ZnMgSe2 in Pnma; r²SCAN+rVV10 shifted to the HSE06 gap; refractive index at 589 nm (along a): 2.27; refractive index at 589 nm (along b): 2.25; refractive index at 589 nm (along c): 2.18
Ra2OBrF in P3m1; r²SCAN+rVV10 shifted to the HSE06 gap; refractive index at 589 nm (across c): 1.80; refractive index at 589 nm (along c): 1.83